Simulation summary

Compound	Space group	System	Method	Remark	Result
AlCaGa$_3$	I4mm, #107	P = 2 GPa	r²SCAN	-	volume change -3.075 %
Cu$_2$GeS$_2$Se	Imm2, #44	-	HSE06	-	wavenumber of the lowest-lying optical phonon at the Brillouin zone centre (negative if imaginary) 68.37 1/cm
PdPt$_4$	R$\bar{3}$m, #166	-	EAM (force field)	-	bulk modulus B 275 GPa
MoSi2-type Ti2Pd	I4/mmm	-	PET-OMAD-S (machine-learned potential)	-	bulk modulus B 137 GPa
rhombohedral CuO$_2$Sc	-	-0.8% uniaxial deformation along [1$\bar{1}$00]	SevenNet-0 (machine-learned potential)	-	E$_{strain}$ 0.368 meV/atom; σ$_{uniaxial}$ (tensile > 0) -1.120 GPa
Ge4SF6	R3	at 3 GPa	HSE06+D3(BJ)	-	calculated band gap 3.81 eV
AsO$_4$Sb	I4$_1$md, #109	in the unit cell of RuAsO$_4$	PBEsol	without LO-TO splitting	highest phonon wavenumber at q = 0 (without LO–TO splitting) 915 1/cm
Al2Ga2AsSb3	Pmm2	-	PBEsol	doubtful: the gap is so narrow that the bands may be inverted	conduction-band effective mass 0.12 m_0
W2Ta	Cmcm	-	HISS	-	volume 16.4 A^3/atom
AlGa2PSb2	I-4m2	-	r²SCAN	-	formation enthalpy -0.27 eV atom⁻¹
SrTl2Sb2	R-3m	-	OFR2	doubtful: it includes the strain energy of another functional's geometry	formation enthalpy -0.37 eV atom⁻¹
InMg$_5$	P4/mmm, #123	-	PET-OMAD-S (machine-learned potential)	-	wavenumber of the lowest-lying optical phonon at the Brillouin zone centre (negative if imaginary) 59.41 1/cm